First-principles data

Mg6GeO8 (Fm-3m), +1.6% biaxial strain in the (001) plane, other dimensions held / r²SCAN+rVV10 (remark: doubtful) / hole mass (harmonic mean over directions): 2.597 m_e
PbHgSe2 (P3m1) / r²SCAN-L / hole mass (harmonic mean over directions): 0.730 m_e
Sr₃CaCd₄O₈ (No. 6), at the lattice parameters of Sr₃CaZn₄O₈ / GGA-PBEsol / hole mass (harmonic mean over directions): 1.350 m_e
MgLa₂SiSe₆ (No. 148) / vdW-DF-cx / hole mass (harmonic mean over directions): 0.397 m_e
MgZn₅S₅Se (No. 156) / r²SCAN / hole mass (harmonic mean over directions): 0.467 m_e
Cd₃Zn₂Se₃Te₂ (No. 8), uniaxially strained by -2.25% along [100] / vdW-DF-cx / hole mass (harmonic mean over directions): 0.429 m_e
Sr₂TiPtO₆ (No. 87) / WC (remark: doubtful) / hole mass (harmonic mean over directions): 1.812 m_e
shcherbinaite (V₂O₅), under +1.5% shear between [001] and [010] / r²SCAN / hole mass (harmonic mean over directions): 2.529 m_e / energy relative to the unstrained cell: 0.352 meV/atom / shear stress: 0.599 GPa
LaInCl₆ (No. 15), at the lattice parameters of YInCl₆ / rev-vdW-DF2 (remark: doubtful) / hole mass (harmonic mean over directions): 2.420 m_e
Li3RhH6 (C2/m) / vdW-DF2 / hole mass (harmonic mean over directions): 0.592 m_e
C₁₆H₁₂N₂O₈PtS₄ (No. 2), at a pressure of 8 GPa / r²SCAN+rVV10 (remark: doubtful) / hole mass (harmonic mean over directions): 5.654 m_e
C18H14N2S4 (P21/c) / r²SCAN+D3(BJ) / hole mass (harmonic mean over directions): 4.553 m_e
PdSBr (C2/m) / TASK (remark: doubtful) / hole mass (harmonic mean over directions): 1.355 m_e
InGa₅Te₃Se₃ (No. 8), under biaxial strain of +1% in the (001) plane / vdW-DF-cx / hole mass (harmonic mean over directions): 0.414 m_e
CuBS₂ (No. 4), under uniaxial strain of +1.5% in the [001] direction, other dimensions fixed / GGA-PBEsol / hole mass (harmonic mean over directions): 1.363 m_e / energy relative to the unstrained cell: 1.778 meV/atom / uniaxial stress, positive in tension: 2.602 GPa
C₁₄H₁₂O₈S₄ (No. 2), under uniaxial strain of +3.6% in the [100] direction, other dimensions fixed / r²SCAN (remark: doubtful) / hole mass (harmonic mean over directions): 2.340 m_e
GeH₃Br (No. 36) / r²SCAN+D3(BJ) (remark: doubtful) / hole mass (harmonic mean over directions): 1.255 m_e
Zr₃TiO₈ (No. 215) / r²SCAN+rVV10 (remark: doubtful) / hole mass (harmonic mean over directions): 2.353 m_e
Mg₂LaTaO₆ (No. 148) / N12 (remark: doubtful) / hole mass (harmonic mean over directions): 3.174 m_e
scheelite LuNbO4 (I41/a), +2.4% biaxial strain in the (001) plane / r²SCAN (remark: doubtful) / hole mass (harmonic mean over directions): 2.139 m_e
InAl4PSb4 (I-4) / GGA-PBEsol / hole mass (harmonic mean over directions): 0.198 m_e
CdInBr₃ (No. 62), at the lattice parameters of MgInBr₃ / r²SCAN / hole mass (harmonic mean over directions): 9.241 m_e
NaScAg₂Cl₆ (No. 146), at a pressure of 6 GPa / r²SCAN (remark: doubtful) / hole mass (harmonic mean over directions): 4.859 m_e
CsNa2TaTeSe3 (Cm) / GGA-PBEsol / hole mass (harmonic mean over directions): 0.913 m_e
CsAuS₂O₈ (No. 2) / GGA-PBEsol (remark: doubtful) / hole mass (harmonic mean over directions): 2.890 m_e
HP-clinoenstatite MgSiO₃, under biaxial strain of -1% in the (100) plane / GGA-PBEsol (remark: doubtful) / hole mass (harmonic mean over directions): 2.445 m_e
TiSi2O6 (C2) / rSCAN / hole mass (harmonic mean over directions): 2.789 m_e
In₄SiS₄ (No. 9), uniaxially strained by +1% along [010] / GGA-PBEsol / hole mass (harmonic mean over directions): 0.277 m_e / energy relative to the unstrained cell: 0.178 meV/atom / uniaxial stress, positive in tension: 0.257 GPa
InGa₅P₂As₄ (No. 6), +2.4% biaxial strain parallel to (001), zero out-of-plane strain / GGA-PBEsol (remark: doubtful: the gap is so narrow that the bands may be inverted) / hole mass (harmonic mean over directions): 0.280 m_e
VS2H (R3m), +3% uniaxial strain along [1-100], other dimensions held / r²SCAN-L / hole mass (harmonic mean over directions): 1.606 m_e
Ga₂BN₃ (No. 44), at a pressure of 7.5 GPa / revTPSS / hole mass (harmonic mean over directions): 0.475 m_e
TlAsP₂Te₆ (No. 4) / TASK / hole mass (harmonic mean over directions): 0.701 m_e